Simulation summary

According to r2SCAN+rVV10, the band of the O-H stretch of hydrogen-bonded OH bonded to Si (the higher in wavenumber of 2 such; one mode per cell) at the reacting site after the step O-Ru(EtCp)* + N2H4 → O-Ru(NHNH2)* + EtCpH (earlier: Ru(EtCp)(dmpd) binds at O-H and loses dmpd as Hdmpd; dmpd = 2,4-dimethylpentadienyl) on α-cristobalite SiO2(101) with 4.9 single silanols per nm² (1.6 nm² cell) (remark: not checked against measurements; the product may have lower forms) has a per-cell infrared absorption intensity for light polarized normal to the surface of 14 km/mol.